Computed values

With r²SCAN+rVV10, we obtain for the reaction H2O(g) → OH* + H* (dissociative adsorption) at neighbouring atoms of two dimers in one row (bare Si and bare Si) on 2×1-reconstructed clean Si(001) (surface cell area 2.36 nm²) (remark: the path was followed in a higher electronic state) a zero-point correction to the reaction energy (from the separated reactants to the product) of 0.02 eV.